HSE06 hybrid DFT predicts that Ca₂BeN₂ [I4/mmm] has a calculated electronic band gap of 2.00 eV.